{"formula": "*AlCl2F → *AlClF + *Cl on the Al/Ir-terminated IrAl(110) facet", "xc": "rev-vdW-DF2", "remark": "this method missed its lab check", "Ea from the adsorbed reactant [eV]": 0.35, "ETS relative to the gas-phase reactant [eV]": -1.86}
{"formula": "reaction TiCpCl3* → Ti(cyclo[CCHCHCHCH])Cl3* + H* on Si-terminated TiSi(210) (axes b < c < a)", "xc": "optB88-vdW//rev-vdW-DF2", "remark": "the same calculation in rev-vdW-DF2 missed its lab check; the barrier may be too low, as DFT didn't follow the whole path", "Ea from the adsorbed reactant [eV]": 1.18, "ETS relative to the gas-phase reactant [eV]": -0.98}
{"formula": "surface reaction CO2* → CO* + O* on the Si-terminated IrSi(011) surface (axes b < a < c)", "xc": "optB88-vdW//rev-vdW-DF2", "remark": "the same calculation in rev-vdW-DF2 missed its lab check", "Ea from the adsorbed reactant [eV]": 0.55, "ETS relative to the gas-phase reactant [eV]": -0.40}
{"formula": "the reaction RhCp(CO)2* → Rh(cyclo[CCHCHCHCH])(CO)2* + H* on Rh(111) precovered with 1.9 (Cp) per nm²", "case": "1.57 nm² cell", "xc": "optB88-vdW//rev-vdW-DF2", "remark": "the same calculation in rev-vdW-DF2 missed its lab check on clean surfaces' barriers", "Ea from the adsorbed reactant [eV]": 0.80, "ETS relative to the gas-phase reactant [eV]": -2.43, "coverage-induced shift of the transition-state energy from its clean-surface value, both relative to the gas phase [eV]": -0.01}
{"formula": "elementary reaction *Al(acac)I2 → *Al(acac)I + *I over Al/Ni-terminated NiAl(110)", "case": "acac: acetylacetonate", "xc": "RPBE//rev-vdW-DF2", "remark": "the reactant is unbound in this method, so this means little", "Ea from the adsorbed reactant [eV]": 0.21}
{"formula": "the reaction N2* → 2 N* on Ni-terminated δ-Ni2Si(100) (axes b < a < c)", "xc": "optB88-vdW//rev-vdW-DF2", "remark": "the same calculation in rev-vdW-DF2 missed its lab check; a much lower path may exist", "Ea from the adsorbed reactant [eV]": 2.55, "ETS relative to the gas-phase reactant [eV]": 1.67}
{"formula": "Rh(C2H5)(CO)2* dissociation into Rh(CO)2* and C2H5* on the Al/Rh-terminated RhAl(110) surface", "xc": "r²SCAN+rVV10//rev-vdW-DF2", "remark": "the same calculation in rev-vdW-DF2 missed its lab check", "Ea from the adsorbed reactant [eV]": 0.69}
{"formula": "dissociation of NH3* into NH2* and H* on Si-terminated hexagonal MoSi2(10-11)", "xc": "optB88-vdW//rev-vdW-DF2", "remark": "the same calculation in rev-vdW-DF2 missed its lab check", "Ea from the adsorbed reactant [eV]": 0.88, "ETS relative to the gas-phase reactant [eV]": -0.03}
{"formula": "C–O bond scission in CO* to give C* + O* on the Mo(110) surface precovered with 7.1 CO/nm²", "case": "1.12 nm² surface supercell", "xc": "r²SCAN+rVV10//rev-vdW-DF2", "remark": "the same calculation in rev-vdW-DF2 missed its lab check on clean surfaces' barriers; the barrier may be too high, as the path starts above the reactants' lowest state", "Ea from the adsorbed reactant [eV]": 1.23, "coverage-induced shift of the transition-state energy from its clean-surface value, both relative to the gas phase [eV]": 0.67}
{"formula": "reaction Cu(hfac)(vtms)* → Cu(hfac)* + vtms* on Al-terminated θ-CuAl2(001) precovered with 15.9 Al per nm²", "case": "1.83 nm² cell, hfac: hexafluoroacetylacetonate, vtms: vinyltrimethylsilane, SiC5H12", "xc": "r²SCAN+rVV10//rev-vdW-DF2", "remark": "the same calculation in rev-vdW-DF2 missed its lab check on clean surfaces' barriers; the surface itself rearranges; a bond is so stretched that an adsorbate may be little more than its pieces; an adsorbed state may be short-lived; it may split as it lands; only an estimate, as no saddle converged; further bonds break past the saddle", "Ea from the adsorbed reactant [eV]": 0.29}
{"formula": "reaction AlCpCl2* → AlCpCl* + Cl* on Al/Sc-terminated Al3Sc(111)", "xc": "r²SCAN+rVV10//rev-vdW-DF2", "remark": "the same calculation in rev-vdW-DF2 missed its lab check", "Ea from the adsorbed reactant [eV]": 0.19, "ETS relative to the gas-phase reactant [eV]": -1.67}
{"formula": "fragmentation of adsorbed CHOH into CH and OH adspecies on Si-terminated NiSi2(111)", "xc": "r²SCAN+rVV10//rev-vdW-DF2", "remark": "the same calculation in rev-vdW-DF2 missed its lab check", "Ea from the adsorbed reactant [eV]": 0.71}
{"formula": "decomposition of adsorbed cyclo[C(CH3)(SiH)CHCHCHCH] to adsorbed cyclo[C(CH3)(Si)CHCHCHCH] and adsorbed H on Si-terminated PtSi(011) (cell axes b < a < c)", "xc": "rev-vdW-DF2", "remark": "this method missed its lab check", "Ea from the adsorbed reactant [eV]": 0.45}
{"formula": "SiF* → F* + Si* on the Si-terminated (111) surface of CoSi2", "xc": "RPBE//rev-vdW-DF2", "remark": "the saddle has no imaginary mode on a rigid slab", "Ea from the adsorbed reactant [eV]": 1.17}
{"formula": "surface reaction COH_ads → OH_ads + C_ads over Ru(10-15)", "xc": "r²SCAN+rVV10//rev-vdW-DF2", "remark": "the same calculation in rev-vdW-DF2 missed its lab check", "Ea from the adsorbed reactant [eV]": 0.36}
{"formula": "*NiI2 → *NiI + *I on the Ni/Si-terminated NiSi(111) facet", "xc": "RPBE//rev-vdW-DF2", "Ea from the adsorbed reactant [eV]": 0.05}
{"formula": "CH2CHCH* → CH2CCH* + H* on Cu(111)", "xc": "RPBE//rev-vdW-DF2", "Ea from the adsorbed reactant [eV]": 1.27}
{"formula": "fragmentation of adsorbed SiF3CH3 into CH3 and SiF3 adspecies on Si-terminated NbSi2(10-12)", "xc": "rev-vdW-DF2", "remark": "this method missed its lab check; the surface itself rearranges; a much lower path may exist; DFT didn't follow the whole path", "Ea from the adsorbed reactant [eV]": 1.16, "ETS relative to the gas-phase reactant [eV]": 0.85}
{"formula": "reaction Ru(acac)2* → Ru(acac)* + acac* on Al-terminated RuAl(100)", "case": "acac: acetylacetonate", "xc": "rev-vdW-DF2", "remark": "this method missed its lab check", "Ea from the adsorbed reactant [eV]": 0.88}
{"formula": "hydrogen loss from adsorbed HCHO (HCHO* → HCO* + H*) on the Ir(111) slab carrying 1.9 preadsorbed C5H4Me groups per nm²", "case": "1.61 nm² surface supercell", "xc": "r²SCAN+rVV10//rev-vdW-DF2", "remark": "the same calculation in rev-vdW-DF2 missed its lab check on clean surfaces' barriers; the saddle is mainly another motion than the bond's breaking", "Ea from the adsorbed reactant [eV]": 0.13, "reverse activation energy relative to the separately adsorbed products [eV]": 0.78}
{"formula": "*SiHCl3 → *SiCl3 + *H on the Co/Si-terminated CoSi(100) facet", "xc": "r²SCAN+rVV10//rev-vdW-DF2", "remark": "the same calculation in rev-vdW-DF2 missed its lab check; a pose with a barely broken bond is lower; it probably has a faster way to split; an earlier saddle may be higher; the slab's lower magnetic state isn't used; further bonds break past the saddle; the top lies below the separated reactants or products", "Ea from the adsorbed reactant [eV]": -0.05}
{"formula": "CH3CH(CH3)NCHCNC(CH3)CH3* → CH3CH(CH3)NCHCNC(CH2)CH3* + H* on Ni(111)", "xc": "rev-vdW-DF2", "remark": "this method missed its lab check", "Ea from the adsorbed reactant [eV]": 0.81}
{"formula": "fragmentation Ta(HI)NI(a) → TaNI(a) + HI(a) on (10-11)-oriented ε-TaN with nitrogen termination", "xc": "optB88-vdW//rev-vdW-DF2", "remark": "the same calculation in rev-vdW-DF2 missed its lab check", "Ea from the adsorbed reactant [eV]": 0.41}
{"formula": "the reaction CHOH* → COH* + H* on Si-terminated C54-TiSi2(111)", "xc": "RPBE//rev-vdW-DF2", "Ea from the adsorbed reactant [eV]": 0.68}